[r²SCAN+rVV10] TiO2(101) (anatase, clean surface), surface O atom (bonded to 2 Ti, and to Hf of the adsorbate; 0.1 Å above the adsorbate-free surface's top heavy atom; one of 2 alike) beside intact adsorbed HfI4, adsorbate coverage of 0.86 per nm²: length of the shortest oxygen–titanium bond = 1.94 Å, max. O-Ti bond distance = 2.03 Å, O–Hf bond length to the adsorbate = 2.07 Å
[r²SCAN+rVV10] O/TiN(111) (1 ML in bulk-continuation N sites, 1/3 of the O present as OH), surface O atom (bonded to 3 Ti; 0.2 Å below the adsorbate-free surface's top heavy atom) beside the adsorbed product of the step O-H* + AlMe3 → O-AlMe2* + CH4, adsorbate coverage of 1.08 per nm² (remark: an idealized termination; the product may have lower forms): length of the shortest oxygen–titanium bond = 1.93 Å, max. O-Ti bond distance = 1.97 Å